First-principles data

ZrAlFe₂Ir₂Ga₂ (P-4m2) by PBEsol+DMFT → largest lasting moment of a d shell in the paramagnet 0.374 μB, largest instantaneous moment of a d shell 1.725 μB, mass enhancement of the quasiparticles 1.430
CoAu2CuGe2 (Immm) by PBEsol+DMFT → largest lasting moment of a d shell in the paramagnet 0.350 μB, largest instantaneous moment of a d shell 1.423 μB, mass enhancement of the quasiparticles 1.367
ordered Hf₀.₅Zr₀.₅VSe₄ (P2/m) by PBEsol+DMFT → largest lasting moment of a d shell in the paramagnet 0.988 μB, largest instantaneous moment of a d shell 2.008 μB, mass enhancement of the quasiparticles 1.894
CrAs₂ (chromium diarsenide) (Pnnm) by PBEsol+DMFT (remark: not the ground state) → largest lasting moment of a d shell in the paramagnet 2.834 μB, largest instantaneous moment of a d shell 3.165 μB
TaNbB4 (P6/mmm) by PBEsol+DMFT → largest lasting moment of a d shell in the paramagnet 0.095 μB, largest instantaneous moment of a d shell 1.679 μB, mass enhancement of the quasiparticles 1.040
Fe₄IrCoSi₂ (iron iridium cobalt silicide) (P-4m2) by PBEsol+DMFT → largest lasting moment of a d shell in the paramagnet 2.488 μB, largest instantaneous moment of a d shell 2.711 μB
La4Ni8AgAuSb6 (I-42m) by PBEsol+DMFT → largest lasting moment of a d shell in the paramagnet 0.067 μB, largest instantaneous moment of a d shell 0.964 μB, mass enhancement of the quasiparticles 1.243
NbW₃S₃Se₅ (P3m1), -2% (0001) biaxial strain by PBEsol+DMFT → largest lasting moment of a d shell in the paramagnet 0.197 μB, largest instantaneous moment of a d shell 1.689 μB, mass enhancement of the quasiparticles 1.096
intermetallic Lu₃Ru₂Al (P4/mmm), -2.4% (001) biaxial strain by PBEsol+DMFT → largest lasting moment of a d shell in the paramagnet 0.068 μB, largest instantaneous moment of a d shell 1.439 μB, mass enhancement of the quasiparticles 1.056
RbRuO₂ (rubidium ruthenium oxide) (C2/c), under 1.5 GPa by PBEsol+DMFT → largest lasting moment of a d shell in the paramagnet 0.825 μB, largest instantaneous moment of a d shell 1.684 μB
C6Br4O6Ru2 (C2/m), at 8 GPa by PBEsol+DMFT → largest lasting moment of a d shell in the paramagnet 0.000 μB, largest instantaneous moment of a d shell 1.409 μB
NbCrN (niobium chromium nitride) (P4/nmm), +1% [110] uniaxial strain, lateral dimensions fixed by PBEsol+DMFT → largest lasting moment of a d shell in the paramagnet 0.136 μB, largest instantaneous moment of a d shell 1.921 μB, mass enhancement of the quasiparticles 1.228
ordered Ba₁.₅Sr₀.₅Ti₂O₅ (I4/mmm) by PBEsol+DMFT → largest lasting moment of a d shell in the paramagnet 0.202 μB, largest instantaneous moment of a d shell 1.306 μB, mass enhancement of the quasiparticles 1.350
CoRh₃As₄S₄ (R3) by PBEsol+DMFT → largest lasting moment of a d shell in the paramagnet 0.031 μB, largest instantaneous moment of a d shell 1.322 μB
intermetallic Y₃NiAg₂ (P4/mmm) by PBEsol+DMFT → largest lasting moment of a d shell in the paramagnet 0.071 μB, largest instantaneous moment of a d shell 1.018 μB, mass enhancement of the quasiparticles 1.076
Ni₇Ge (nickel germanide) (P-6m2) by PBEsol+DMFT → largest lasting moment of a d shell in the paramagnet 0.300 μB, largest instantaneous moment of a d shell 1.036 μB, mass enhancement of the quasiparticles 1.956
CrVZrN₃ (chromium vanadium zirconium nitride) (P3m1), +0.75% (0001) biaxial strain by PBEsol+DMFT → largest lasting moment of a d shell in the paramagnet 2.425 μB, largest instantaneous moment of a d shell 2.765 μB
intermetallic TiV₃Cr₈ (P-4m2) by PBEsol+DMFT → largest lasting moment of a d shell in the paramagnet 0.265 μB, largest instantaneous moment of a d shell 1.956 μB, mass enhancement of the quasiparticles 1.270
intermetallic Nb₂MnIn (P4/mmm), -0.5% (001) biaxial strain by PBEsol+DMFT → largest lasting moment of a d shell in the paramagnet 0.285 μB, largest instantaneous moment of a d shell 1.888 μB, mass enhancement of the quasiparticles 1.241
intermetallic Co₃AgAl₄ (P3m1) by PBEsol+DMFT → largest lasting moment of a d shell in the paramagnet 0.671 μB, largest instantaneous moment of a d shell 1.549 μB, mass enhancement of the quasiparticles 1.945
Mn₃Co₄Si (manganese cobalt silicide) (I4/mmm) by PBEsol+DMFT → largest lasting moment of a d shell in the paramagnet 3.262 μB, largest instantaneous moment of a d shell 3.482 μB
CoV₂S₆ (cobalt vanadium sulfide) (C2/m) by PBEsol+DMFT → largest lasting moment of a d shell in the paramagnet 0.371 μB, largest instantaneous moment of a d shell 1.794 μB, mass enhancement of the quasiparticles 1.323
intermetallic TaMnGa (I4mm) by PBEsol+DMFT → largest lasting moment of a d shell in the paramagnet 0.803 μB, largest instantaneous moment of a d shell 2.052 μB, mass enhancement of the quasiparticles 1.590
NbMn2Te6 (C2/m) by PBEsol+DMFT → largest lasting moment of a d shell in the paramagnet 2.798 μB, largest instantaneous moment of a d shell 3.126 μB